Calculated properties

Within r²SCAN with HSE06 band edges, C on Sb's site in RhSb2 (space group P21/c) (site 4e at 0.16 0.14 0.83, in the growth that favours it most) is found to have a formation energy for E_F in the middle of the band gap of 4.11 eV.
Within r²SCAN with HSE06 band edges, substitutional samarium on the copper site in ordered CuGa0.5Al0.5Se2 (space group I-42m, no. 121) is found to have a non-4f unpaired-electron count for net charge +2 of 0.00, a non-4f unpaired-electron count for net charge +1 of 1 and a non-4f unpaired-electron count for net charge 0 of 0.00.